Calculated properties

| formula | space group | case | method | remark | result |
|---|---|---|---|---|---|
| α-cristobalite SiO2(101) surface with 4.9 single silanol groups per nm² | - | surface O atom (bonded to Si, and to Hf of the adsorbate; 0.3 Å below the adsorbate-free surface's top heavy atom) beside the adsorbed product of the step O-Hf(OEt)3* → O-HfH(OEt)2* + MeCH=O (earlier: Hf(OEt)4 monomer binds at O-H and loses OEt as EtOH), coverage 0.61 per nm² | PBEsol ΔSCF on r²SCAN+rVV10 geometries | its lab check passed, but had no case like this; the product may have lower forms | O 1s core ionization energy (relative to the vacuum level of the surface with no adsorbate, calibrated using one experimental peak) 536.77 eV; ΔBE(O 1s) vs. the substrate peak -1.17 eV |
| H-terminated Si0.5Ge0.5(100)-(2×1) (one H per dimer atom) | - | recoil ejection of H from the surface, kick 25° from the outward normal at a random open azimuth to the H atom, which has 1 H-Ge bond to the surface and is outermost, 1.22 nm² cell at 0 K, one trajectory after a recoil of 3.461 eV | r²SCAN molecular dynamics | - | site-projected magnetic moment of the H (atomic spheres) at 2.61 fs 0.00 Bohr magnetons; site-projected magnetic moment of the H (atomic spheres) at 5.59 fs 0.00 Bohr magnetons; site-projected magnetic moment of the H (atomic spheres) at 11.47 fs 0.34 Bohr magnetons |
| InAlP2 | P-4m2 | Y on In's site, with the pure elements as reservoirs | r²SCAN with HSE06 band edges | not checked against measurements | E_form (EF at midgap) -1.12 eV; most stable charge state with the Fermi level at midgap 0.00 e |
| a Si dangling bond (backed by three Si) near the interface of HfO2 on Si(001) | - | 0.7 Å into the Si from interface 2, the lower (001) face of Si against HfO2, total charge 0, reaction: Si• + H2S → Si-SH + H | r²SCAN+rVV10 | one path at one site in one model; the released atom ends up bonded, not free; the reactants have a lower arrangement; not checked against measurements | reaction energy, ΔE -0.77 eV |
| carbon (C) | Fd-3m | beryllium–beryllium defect pair (Be_C–Be_C), charge 0, spin 1, about C3v symmetry, nucleus: C with 4 C at 1.51 to 1.55 Å, 1.51 Å from the atom with the most spin, mean of 3 alike | hybrid DFT (HSE06) | - | A_iso(¹³C) -5.73 MHz; dipolar part of the ¹³C hyperfine interaction, (A∥ − A_iso)/2 0.73 MHz; net unpaired spin inside the atomic Voronoi polyhedron 0.000 electrons; s-projected spin magnetization within the atom's PAW sphere -0.002 electrons; Np↑ − Np↓ in the atom's PAW sphere -0.003 electrons |
| monoclinic ZrO2 | P21/c | Ti on Zr's site next to interstitial O, charge -1, spin 1/2, about C1 symmetry, nucleus: Zr with 7 O at 2.06 to 2.28 Å, 3.2 Å from the atom with the most spin | PBEsol on HSE06 geometries | this charge is never the stable one; the isotropic part lacks core polarization | b(⁹¹Zr) (axial hf coupling, A∥ = a + 2b) 0.21 MHz |
| H abstraction step Rh(N,N′-dimethylacetamidinate)(CO)2* → Rh(CH3NC(CH3)NCH2)(CO)2* + H* on rhodium(111) at an B precoverage of 23.5 nm⁻² | - | 1.57 nm² cell, Me-amd: N,N'-dimethylacetamidinate | harmonic transition-state theory on RPBE//rev-vdW-DF2 | the surface itself rearranges; the layer rearranges into a lower form than its reference; an adsorbed state may be short-lived; the layer has a lower arrangement that the search missed; the search may have missed a lower arrangement of the layer | log10 of the backward rate constant in site⁻¹ s⁻¹ at 300 °C and unit coverages -12.1 |
| antiferrodistortive strontium titanate | - | fluorine–magnesium defect pair (F_O–Mg_Ti), charge 0, spin 1/2, on the O site with 4 Sr and 2 Ti at a mean 2.49 Å, about C1 symmetry, nucleus: Ti with 6 O at 1.85 to 2.09 Å, 2.02 Å from the atom with the most spin | PBEsol on HSE06 geometries | this charge is never the stable one; some of the distortion may be the host's own | isotropic part of the ⁴⁷Ti hyperfine tensor 2.44 MHz; axial component of the ⁴⁷Ti hyperfine tensor, (A∥ − a_iso)/2 -0.12 MHz; CQ(⁴⁷Ti) 17.5 MHz; net unpaired spin inside the atomic Voronoi polyhedron -0.022 electrons |
| A-type lanthanum oxide | - | carbon atom occupying an oxygen lattice site (C_O), charge 0, spin 1, on the O site with 6 La at a mean 2.73 Å, about C2h symmetry, nucleus: O with 4 La at 2.36 to 2.43 Å, 4.6 Å from the atom with the most spin, mean of 4 alike | hybrid DFT (HSE06) | - | isotropic part of the ¹⁷O hyperfine tensor -0.45 MHz; ¹⁷O anisotropic HFCC A_aniso (A∥ = A_iso + 2A_aniso) -0.24 MHz; electric quadrupole interaction constant eQV_zz/h of O-17 -0.48 MHz; quadrupole asymmetry parameter 0.17; net unpaired spin inside the atomic Voronoi polyhedron 0.003 electrons; Np↑ − Np↓ in the atom's PAW sphere 0.002 electrons |
| protonolysis reaction Ga(CH3)2(NH2)(g) + NH3(g) → Ga(CH3)(NH2)2(g) + CH4(g) | - | - | ωB97X-D3(BJ) | - | activation entropy at 298 K and 1 bar relative to the separated reactants on the singlet surface -143.2 J/(mol K); ZPE contribution to ΔH‡ relative to the separated reactants on the singlet surface -5.0 kJ mol⁻¹ |
| interstitial Ti in Si-rich a-SiN:H (13 at.% H) | - | charge 0, mean over cells | DFT (r2SCAN) | the glass is a bond-switching model; an electronic state is unsure | net spin moment at the transition state of migration 1 Bohr magnetons; shortest interatomic distance to Ti at the migration transition state 1.92 Å; elastic strain energy of the glass network at the migration transition state 8.73 eV |
| amorphous Ga-Zn mixed oxide with a molar Ga-to-Zn ratio of 1:1 | - | O atom (bonded to 1 Ga and 3 Zn; 3.86 Å from the defect) at an O vacancy holding two H (charge +2; as one H on metal and a hydroxyl; the missing O was bonded to 2 Ga and 1 Zn; nearest metals Ga at 1.8 Å, Zn at 2.2 Å, Ga at 2.9 Å, Zn at 3.1 Å and Ga at 3.2 Å) | HSE06 on r²SCAN geometries | such values missed their lab check; a learned potential made the glass | ¹⁷O NMR quadrupolar coupling parameter C_Q -2.67 MHz |
| As-for-Si substitution at the coincidence interface of Ta-terminated TaN(0001) (WC structure type) on Pnma NiSi(010) | - | one solute atom per 1.42 nm², matched at 5:19 surface cells, rotated by 7.4°, TaN strained by 3.5% and -3% | RPBE | the same calculation in r2SCAN missed its lab check; an idealized interface, with no sites tried inside the TaN; the conductor would break within itself first | Rice-Wang change in work of separation per solute atom, solute on the NiSi fracture surface (negative if embrittling) -1.05 eV |
| a free-standing (0001) film of 6 cation layers cut from wurtzite (P63mc) GaN | - | 2×2 cell, with 2 × (NH2⁻ added on the positive face and H⁺ added on the negative face) per 35 Å² cell | r²SCAN+rVV10 | not checked against measurements; unsure, as the film's gap is nearly or fully closed in r2SCAN+rVV10; rough | energy of an S = 1 state with respect to the S = 0 state 2.0 eV |
| 2×1-reconstructed Si(001) with all other surface sites terminated by Cl | - | reaction B(CH3)3(g) → B(CH3)2* + CH3* (dissociative adsorption) at the two atoms of one dimer (bare Si and bare Si), 2.36 nm² cell | transition-state theory on RPBE//r²SCAN+rVV10 | r2SCAN+rVV10 missed its lab check on barriers | log10 of the reaction rate per free site (s⁻¹) from the gas phase at 1 Torr and 400 °C -6.0; log10 of the reaction rate per free site (s⁻¹) from the gas phase at 1 Torr and 600 °C -4.3; log10 of the reaction rate per free site (s⁻¹) from the gas phase at 1 Torr and 800 °C -3.2; log10 of the reaction rate per free site (s⁻¹) from the gas phase at 1 Torr and 1000 °C -2.5 |
| a-Al2O3 with OH coverage of 7.2 nm⁻² | - | C atom (in C12H33N4Zr; bonded to 3 H and N; one of 4 alike) of reacted Zr(NEtMe)4 (turned into C12H33N4Zr (with H from the slab, on O)), coverage 0.45 per nm² | r²SCAN on r²SCAN+rVV10 geometries | one small patch, and a learned potential made the glass; the surface is metastable, as it has a lower form; other products may be lower | Q_Bader of C (ground state) 0.36 e; Bader charge on C in the core-hole state, including the charge of the hole -0.75 e; extra electrons in the adsorbate's Bader volumes with the core hole relative to the ground state (overestimate of charge transfer) 0.07; spread of the C 1s initial-state shifts across like atoms (highest minus lowest) 0.23 eV |
| non-crystalline In–Ga–Zn oxide with [In]:[Ga]:[Zn] = 2:3:1 | - | O atom (bonded to 1 In and 2 Ga; 3.08 Å from the defect) at an O vacancy holding two H (charge 0; as two H on metals; the missing O was bonded to 1 In and 2 Ga; nearest metals In at 1.9 Å, Ga at 2.0 Å, Ga at 2.5 Å, Ga at 3.2 Å and Ga at 3.6 Å) | DFT (r2SCAN) | such values missed their lab check; a learned potential made the glass; includes a lasting rearrangement of the glass | ¹⁷O NMR quadrupolar coupling parameter C_Q 4.38 MHz; η (EFG) 0.65 |
| vapor-phase conversion of Sn(CH3)4 and CF3 into Sn(CH2)(CH3)3 and CHF3 by an abstraction mechanism | - | - | r²SCAN-D4//ωB97X-D3(BJ) | the same calculation in ωB97M-V missed its lab check on activation energies | activation enthalpy ΔH‡ at 298 K for the doublet pathway from isolated reactants 20.3 kJ mol⁻¹ |
| magnesium oxide (MgO) | - | gallium–vacancy defect pair (Ga_Mg–V_Mg), charge +1, spin 1, about C2v symmetry | DD-PBE0 on HSE06 geometries | - | total net spin on gallium atoms 0.00 electrons; total net spin on magnesium atoms -0.02 electrons; total net spin on oxygen atoms 2.02 electrons |
| diffusion of the pair of substitutional S and a vacancy on Al sites along the Σ3 (112)[1-10] symmetric tilt grain boundary in L12 Al3Sc | - | - | DFT (r2SCAN) | not checked against measurements | migration barrier along [1-10] 1.55 eV; migration barrier along [11-1] 1.85 eV; minimum migration barrier over directions, relative to the bulk value 0.15 eV; migration barrier in the easiest direction minus the bulk's, plus the segregation energy -1.68 eV |
| amorphous Ga-Zn oxide (Ga:Zn = 1:5) | - | O atom (neighbours Ga at 1.87 Å (which has 4 O), Zn at 1.99 Å (4 O), Zn at 2.01 Å (3 O), Zn at 2.05 Å (5 O); 3.15 Å from the defect) at an O vacancy holding one H (charge +1; as H on metal; the missing O was bonded to 2 Ga and 1 Zn; nearest metals Ga at 1.7 Å, Zn at 2.0 Å, Ga at 2.9 Å, Zn at 3.1 Å and Ga at 3.4 Å) | DFT (r2SCAN) | not checked against measurements; a learned potential made the glass; without the cell's charged background, about 0.2 eV higher per unit of positive charge; with the core hole its sign may differ | initial-state O 1s core-level binding energy shift relative to the O average in the defect-free film 0.36 eV; initial-state O 1s core-level shift (CLS) from the same atom's binding energy in the pristine structure 0.81 eV |
| Mo3Al | Pm-3n | yttrium atom occupying an aluminum lattice site (Y_Al), rich limits set by the pure elements or spontaneous vacancies, ignoring other compounds | RPBE on r²SCAN geometries | not checked against measurements | heat of solution of bulk yttrium at the Mo-rich limit 2.75 eV; heat of solution of bulk yttrium at the Al-rich limit 3.67 eV |
| non-crystalline In–Ga–Zn oxide with [In]:[Ga]:[Zn] = 2:1:2 | - | H atom (neighbours Zn at 1.87 Å (which has 3 O), In at 1.97 Å (5 O), In at 2.18 Å (4 O); nearest O at 2.71 and 2.73 Å) at an O vacancy holding one H (charge +1; as H on metal; the missing O was bonded to 2 In and 1 Zn; nearest metals In at 2.0 Å, Zn at 2.1 Å, In at 2.1 Å, Zn at 2.9 Å and Ga at 3.6 Å) | LAK on r²SCAN geometries | such values missed their lab check, which had only other elements; a learned potential made the glass; the sign means little, as η is near 1 | ²H NMR quadrupolar coupling parameter C_Q 0.035 MHz; η (EFG) 0.96 |
| clean 4H-SiC (11-20) | - | surface C atom (bonded to C and 3 Si; 0.1 Å above the adsorbate-free surface's top heavy atom) beside adsorbed atomic O, coverage 0.93 per nm² | HSE06 ΔSCF on r²SCAN+rVV10 geometries | a bond of the surface opens | C 1s core ionization energy (relative to the vacuum level of the surface with no adsorbate, calibrated using one experimental peak) 289.64 eV; ΔBE(C 1s) vs. the substrate peak 1.74 eV |
| pristine (110) face of RuO2 | - | ordered monolayer of the phosphonic acid C6H7O3P (R-PO(OH)2 → RPO3H* + H*, R = phenyl, H* on a surface anion), 3.4 molecules per nm², 2 per cell | r²SCAN+rVV10 on rev-vdW-DF2 geometries | not checked against measurements; r2SCAN+rVV10's magnetism here may be an artefact; without spin, though the layer may be magnetic | monolayer formation energy per molecule from the uncoated substrate and the vapor (negative values favorable) -3.59 eV |
| In interstitial near the amorphous HfO2/amorphous In3GaZn2O8 interface | - | 1.0 Å into the amorphous HfO2 from interface 1, bonded to 4 O at charge +3, bonded to 1 In + 3 O at charge +1 | hybrid DFT (HSE06) | one site in one model; a metastable level; includes a wider rearrangement of the stack; not converged with the cell's size; this method missed its lab check | thermodynamic transition level ε(+3/+2) relative to the valence band maximum of amorphous In3GaZn2O8 2.14 eV; CTL (+3/+2) depth below the a-In3GaZn2O8 CBM 0.13 eV; thermodynamic transition level ε(+3/+2) relative to the valence band maximum of amorphous HfO2 2.56 eV; CTL (+3/+2) depth below the a-HfO2 CBM 2.99 eV; thermodynamic transition level ε(+2/+1) relative to the valence band maximum of amorphous In3GaZn2O8 1.32 eV; CTL (+2/+1) depth below the a-In3GaZn2O8 CBM 0.94 eV |
| an O vacancy near the interface of amorphous La2O3 on amorphous HfO2 | - | 5.7 Å into the amorphous La2O3 from interface 1, at a site bonded to 4 La | hybrid DFT (HSE06) | one site in one model; the defect moves or rebonds away from this site | net spin moment of the cell at charge +2 0.00 Bohr magnetons; R_min(La-La) across the vacancy (charge +2) 3.53 Å |
| cubic scandium oxide | - | oxygen monovacancy (V_O), net spin 0 μB at charge +2 and 1 μB at charge +1 | HISS + one-dimensional multiphonon theory with HSE06 coupling | other routes probably dominate; depends on where the coupling is taken; such values missed their lab check badly, and real capture can be far faster | σn(T = 300 K) for direct multiphonon capture of an electron at a defect of charge +2 2.3e-18 cm² |
| bulk ScF3 | Pm-3m | etch reaction ScF3(s) + 3 iPrOH(g) → Sc(OiPr)3(g) + 3 HF(g) | RPBE//r²SCAN+rVV10 | only r2SCAN+rVV10 has a lab check's verdict | energy change of the overall reaction per etched atom 4.24 eV |
| gaseous PO(OH) | - | name: hydroxooxophosphorus | G0W0@ωB97X-D3(BJ)//ωB97X-D3(BJ) | - | negative of the energy of occupied level 1 relative to vacuum, counted from the highest, degenerate levels grouped 11.3 eV; negative of the energy of occupied level 2 relative to vacuum, counted from the highest, degenerate levels grouped 12.8 eV; negative of the energy of occupied level 3 relative to vacuum, counted from the highest, degenerate levels grouped 13.0 eV; negative of the energy of occupied level 4 relative to vacuum, counted from the highest, degenerate levels grouped 15.0 eV; negative of the energy of occupied level 5 relative to vacuum, counted from the highest, degenerate levels grouped 15.4 eV; negative of the energy of occupied level 6 relative to vacuum, counted from the highest, degenerate levels grouped 16.8 eV |
| hafnium silicate (HfSiO4) | I41/amd | nitrogen atom occupying an oxygen lattice site (N_O), net spin 0 μB at charge +5 and 1 μB at charge +4, in a metastable form at charge +4 | HISS | it has rearranged away from the named sites; the same atoms are lower as another defect; an unsure charge correction | mass-weighted displacement ΔQ between charge states +5 and +4 10.15 amu^½ Å; maximum atomic displacement between charge states +5 and +4 1.31 Å |
| W/Mo(2 ML)/Ru(0001) (single adatom, pseudomorphic film) | - | - | transition-state theory on RPBE | not checked against measurements; the adatom is partly embedded, or the surface buckles under it; the added element's arrangement is assumed; the prefactor is assumed, and may be tenfold off | site-to-site jump frequency per path along the second-easiest direction at 25 °C 1.2e+06 s⁻¹; site-to-site jump frequency per path along the second-easiest direction at 100 °C 3.4e+07 s⁻¹; site-to-site jump frequency per path along the second-easiest direction at 250 °C 1.6e+09 s⁻¹; site-to-site jump frequency per path along the second-easiest direction at 400 °C 1.5e+10 s⁻¹ |